Calculated properties

DyPt2Ge2 (P4/nmm)
functional: DFT-r2SCAN
ε_1 at 633 nm: -4.4
imaginary part of the dielectric constant at a wavelength of 633 nm: 14